Calculated properties

crystal; symmetry; theory; result
tetragonal CoFeO2; I41/amd, No. 141; r²SCAN+U; "spin polarisation of the current along its most favourable direction 0.0 %; largest altermagnetic splitting between spin-up and spin-down bands 0.00 eV; average altermagnetic spin splitting 0.000 eV; energy gain of the most stable altermagnetic configuration over the lowest non-altermagnetic one -57.1 meV per magnetic atom"
hexagonal TlVBr3; P63/mmc, No. 194; r²SCAN+U; "spin polarisation of the current along its most favourable direction 0.0 %; largest altermagnetic splitting between spin-up and spin-down bands 0.00 eV; average altermagnetic spin splitting 0.000 eV; energy gain of the most stable altermagnetic configuration over the lowest non-altermagnetic one -0.8 meV per magnetic atom"
cubic perovskite CaCoH3; -; DFT-r2SCAN; "spin polarisation of the current along its most favourable direction 0.0 %; largest altermagnetic splitting between spin-up and spin-down bands 0.00 eV; average altermagnetic spin splitting 0.000 eV"
K2TaCl6; I4/mmm; r²SCAN+rVV10; "spin polarisation of the current along its most favourable direction 0.0 %; largest altermagnetic splitting between spin-up and spin-down bands 0.00 eV; average altermagnetic spin splitting 0.000 eV"